Crystal  Space group  System  Functional  Result
rock-salt TaC  -  -  PBEsol  density of states within about 0.4 eV of the Fermi energy 0.313 states/eV per atom
SrIrSi  P213  (001) surface, 9.7 Å film  SOGGA  density of states within about 0.2 eV of the Fermi energy 0.420 states/eV per atom
CaCoNiSi₂  I4̄m2, no. 119  neutral Ca vacancy, 25-atom cell, μi = μi(pure element)  r2SCAN  defect formation enthalpy ΔHf 3.5 eV
SrTa₂O₆  C2/m, no. 12  (0 1 0) face, film 5.8 angstroms in thickness  r2SCAN  ionization potential (IP) 6.7 eV
Hf2CoGe2  P4/mbm  (100) surface, 12.4 Å film  HSE06  density of states within about 0.2 eV of the Fermi energy 0.237 states/eV per atom
HPN2  P212121  (100) surface, 9.3 Å film  PBEsol  surface formation energy 2.0 J/m2
HfSe₃  P2₁/m, no. 11  -  rVV10  cell volume per atom 24 A^3/atom
β-cristobalite SiO2  I-42d  Ir substituting for Si, 1 in 16  evGW@r²SCAN  computed occupied-unoccupied gap 5.637 eV